Calculated properties

[r²SCAN shifted to the HSE06 gap] monoclinic PuO(OH) (P21/m, #11): static refractive index n(0) = 2.02, high-frequency relative permittivity = 4.09, 589 nm refractive index = 2.09, Δn (long-wavelength limit) = 0.101, refractive-index anisotropy at 589 nm = 0.136, Abbe number = 15
[r2SCAN] BaSrAg10 (Pmmm): Drude plasma energy ħΩ_p = 5.24 eV, root-mean-square Fermi velocity = 7.57 ×10⁵ m/s, resistivity–mean free path product (ρλ) = 14.7 ×10⁻¹⁶ Ω m², minimum plasma frequency = 4.15 eV, ħω_p (max) = 6.86 eV, ρλ product along the best axis = 9.63 ×10⁻¹⁶ Ω m²
[r2SCAN] Y2MgSn2 (Immm): unscreened plasma energy of the conduction electrons = 3.73 eV, smallest principal value of unscreened ħω_p = 2.44 eV, lowest volume plasmon energy Ep = 13.17 eV, solar absorptance at zero transmittance = 51 %, VLT (10 nm film) = 28 %, spectral width of the hyperbolic regime = 0.00 eV
[r²SCAN+rVV10] C9H13Cl2CuN3 (P-1): average Bader volume of N = 12.5 Å³, average Bader volume of H = 5.8 Å³, average Bader volume of Cu = 11.2 Å³, average Bader volume of C = 9.7 Å³, average Bader volume of Cl = 32.7 Å³
[r2SCAN] hexagonal intermetallic Er5Ga3 (P63/mcm, #193): bulk resistivity times mean free path along the axis where the product is largest = 42.4 ×10⁻¹⁶ Ω m², current spin polarization = -5 %
[r2SCAN] IrPd2Pt3 (C2/m): absorption cross section per unit volume of a small sphere in water from 400 to 700 nm = 9.9 μm²/μm³, absorption cross section per unit volume of a small sphere in water from 700 to 1350 nm = 1.7 μm²/μm³
[r2SCAN] tetragonal intermetallic Ba2Au4ZnSn3 (P-4m2, #115): formation energy from the elements = -0.6 eV/atom
[HSE06] RbFeMo2O8 (P-3): calculated band-gap energy = 4.0 eV
[r2SCAN] tetragonal intermetallic MgRu4Sn3 (I4/mmm, #139): Drude plasma energy ħΩ_p = 5.56 eV, root-mean-square Fermi velocity = 8.18 ×10⁵ m/s, resistivity–mean free path product (ρλ) = 13.2 ×10⁻¹⁶ Ω m², minimum plasma frequency = 5.26 eV, ħω_p (max) = 5.70 eV, ρλ product along the best axis = 12.5 ×10⁻¹⁶ Ω m²
[r²SCAN+U] monoclinic lithium uranium oxide (Li5UO5) (C2/m, #12): first-neighbor distance r(Li–O) = 1.91 Å, first-neighbor distance r(U–O) = 2.09 Å
[r²SCAN+rVV10] SrHgBr4 (I41/a): valence-band separation Ev1 − Ev2 = 0.00 eV
[r²SCAN+rVV10] triclinic C7H10CuO10 (P-1, #2): formation energy from the elements = -0.8 eV/atom